Q: What does DFT (PBE) give for TaMoS2Se2 [P3m1, no. 156]?
A: The DOS near E_F (about ±0.2 eV) is 0.431 states/eV per atom.

Task: estimate the DFT (PBEsol) result for vanadium aluminum carbide MAX phase.
Answer: DOS near E_F (about ±0.2 eV) 0.545 states/eV per atom

Task: estimate the DFT-LDA result for Ge2C [I4/mmm, no. 139] (remark: doubtful).
Answer: DOS near E_F (about ±0.2 eV) 0.414 states/eV per atom

Q: What does DFT (PBEsol) give for Cs2BaTiS4 [P-3m1, no. 164]?
A: The DOS near E_F (about ±0.2 eV) is 0.887 states/eV per atom, the spin polarisation in the vicinity of the Fermi level is 45.90 % and the max. atomic spin moment m_s is 0.553 μ_B.

Task: estimate the DFT (PBE) result for T-lanthanum cuprate [I4/mmm, no. 139] (+3.6% biaxial strain in the (110) plane).
Answer: DOS near E_F (about ±0.2 eV) 0.156 states/eV per atom, strain energy E_s 23.24 meV/atom and average in-plane stress (σ_xx + σ_yy)/2 (tensile > 0) 7.291 GPa

Q: What does DFT (PBEsol) give for HfTa [R-3m] (on the lattice of TiTa)?
A: The DOS near E_F (about ±0.2 eV) is 1.206 states/eV per atom and the mean Fermi velocity ⟨v_F⟩ is 5.777 10⁵ m/s.

Q: What does DFT-LDA give for Na2Cl3 [R-3c, no. 167]?
A: The DOS near E_F (about ±0.2 eV) is 0.773 states/eV per atom.

Task: estimate the DFT (PBE) result for Ag3Cu3Al2 [R-3m, no. 166] (-2.4% biaxial strain in the (0001) plane) (remark: doubtful: the k-mesh, or the interpolation on it, may be too coarse).
Answer: DOS near E_F (about ±0.2 eV) 0.270 states/eV per atom